Simulation summary

When Ni3Sn4 in C2/m (at 6 GPa) is calculated with PBE, the density of states within about 0.2 eV of the Fermi level is 0.401 states/eV per atom. We ran r²SCAN on Ca3Ga in Fm-3m and found that its density of states within about 0.2 eV of the Fermi level is 0.678 states/eV per atom and its mean Fermi velocity is 3.933 10⁵ m/s.